Calculated properties

With PBE, we obtain for wurtzite MnTe (at 3 GPa) a Fermi velocity averaged over the Fermi surface of 1.753 10⁵ m/s, a maximum atom-resolved spin moment of 4.306 Bohr magnetons and a H − H<sub>ZB</sub> of 0.440 meV/atom. When MnTe (NiAs type, P63/mmc) at ambient pressure is measured, the ordered moment is 5 μB (for Mn).
With LDA, we obtain for CsSrI<sub>3</sub> [Pm-3m] an average electron effective mass of 0.30 m_e.
With r²SCAN+D3(BJ), we obtain for WMo<sub>3</sub>S<sub>6</sub>Se<sub>2</sub> [Pm] (-1% [010] uniaxial strain) a longest Se–X distance (X = first-shell neighbor) of 2.531 Å and a mean ε<sub>trans</sub> of 0.189 %.
With PBE+D3(BJ), we obtain for 3R-TaS<sub>2</sub> a density of states N(E) averaged over approximately E<sub>F</sub> ± 0.2 eV of 0.735 states/eV per atom and a Fermi velocity averaged over the Fermi surface of 2.768 10⁵ m/s.